Formula; Space group; Functional; Remark; Formation energy [eV per atom]
InV5C2; Immm; vdW-DF2; -; -0.2
GaCoRuV; F-43m; MS-B86bl; doubtful: it includes the strain energy of another functional's geometry; -0.4
Co6Fe3Mn2Ge; Immm; PET-OMat-S (machine-learned potential); -; -0.1
GaRu4Y5; P4/mmm; PET-OMAD-S (machine-learned potential); -; -0.3